{"compound": "SrSO₃", "space_group": "P2₁/m", "method": "DFT (PBEsol)", "mean distance from the Sr site to its 9 nearest neighbours [Å]": 2.684}